CaAlSiN3 [Cc] / r2SCAN / electronic permittivity: 4.40 / lowest optical vibration at Γ: 184 cm⁻¹ / highest vibration at Γ, with the longitudinal shift: 1027 cm⁻¹ / mean frequency of the polar vibrations: 319 cm⁻¹
Sb2TeS2 [P21/c] / r2SCAN / electronic permittivity: 10.95
NaSi₂BO₆ [P4₃2₁2, #96] / r2SCAN / electronic permittivity: 2.38 / lowest optical vibration: -72 cm⁻¹ / highest vibration at Γ, with the longitudinal shift: 1231 cm⁻¹
BaLa₂BeO₅ [I4/mcm, #140] / r2SCAN / electronic permittivity: 4.41 / lowest optical vibration at Γ: 50 cm⁻¹ / highest vibration at Γ, with the longitudinal shift: 744 cm⁻¹ / mean frequency of the polar vibrations: 190 cm⁻¹
K2Na(BF4)3 [P-3c1] / r2SCAN / electronic permittivity: 1.73
Tl2CaS2 [P-3m1] / r2SCAN / electronic permittivity: 6.33 / lowest optical vibration at Γ: 36 cm⁻¹ / highest vibration at Γ, with the longitudinal shift: 314 cm⁻¹ / mean frequency of the polar vibrations: 126 cm⁻¹
LaO₃H₃ [C2/m, #12] / HSE06 / electronic permittivity: 3.09 / lowest optical vibration at Γ: -820 cm⁻¹ / highest vibration at Γ, with the longitudinal shift: 3854 cm⁻¹
Sc₃Al₂C₂O₂N [R3̄m, #166] / r2SCAN / electronic permittivity: 8.15 / lowest optical vibration: 114 cm⁻¹ / highest vibration at Γ, with the longitudinal shift: 780 cm⁻¹ / largest principal refractive index: 2.99 / largest principal Born charge of Sc: 4.75 e
SrMgH₄ [Cmc2₁, #36] / r2SCAN / electronic permittivity: 3.80 / lowest optical vibration at Γ: 83 cm⁻¹ / highest vibration at Γ, with the longitudinal shift: 1448 cm⁻¹ / mean frequency of the polar vibrations: 156 cm⁻¹
KAlPo₂ [I4/mcm, #140] / r2SCAN / electronic permittivity: 7.01
Zn₂P₂S₆ [C2/m, #12] / r2SCAN / electronic permittivity: 6.01
ScGaO₃ [R3c, #161] / r2SCAN / electronic permittivity: 4.27 / lowest optical vibration at Γ: 175 cm⁻¹ / highest vibration at Γ, with the longitudinal shift: 718 cm⁻¹ / mean frequency of the polar vibrations: 314 cm⁻¹
Sr₂ScAsO₆ [Fm3̄m, #225] / r2SCAN / electronic permittivity: 4.03 / lowest optical vibration at Γ: 15 cm⁻¹ / highest vibration at Γ, with the longitudinal shift: 813 cm⁻¹ / mean frequency of the polar vibrations: 193 cm⁻¹
RaGa₂Te₄ [I422, #97] / r2SCAN / electronic permittivity: 7.24
Sr2ZnMoO6 [I4/m] / r2SCAN / electronic permittivity: 4.83 / lowest optical vibration at Γ: 27 cm⁻¹ / highest vibration at Γ, with the longitudinal shift: 812 cm⁻¹
Cs₂ZrAs₂O₆ [P3̄m1, #164] / r2SCAN / electronic permittivity: 3.49 / lowest optical vibration: 48 cm⁻¹ / highest vibration at Γ, with the longitudinal shift: 752 cm⁻¹ / largest principal refractive index: 1.93 / largest principal Born charge of Zr: 6.50 e